Calculated properties

Formula; System; Method; Remark; net Ru GPC at 200 °C [atoms/nm²]; net Ru GPC at 300 °C [atoms/nm²]; net Ru GPC at 400 °C [atoms/nm²]
thermal ALD of Ru on the Ru(10-11) surface from bis(cyclopentadienyl)ruthenium and O2; doses: 10 Pa for 2 s then 100 Pa for 10 s, with 5 s purges; a mean-field microkinetic model on optB88-vdW//rev-vdW-DF2 (worse than guessing on published processes); "this model missed its lab check; the model has no sink for the precursor's carbon, so any that stays limits growth; saturation is unsure, as dense layers rebuild the surface; self-limited growth"; 0.70; 2.1; 2.6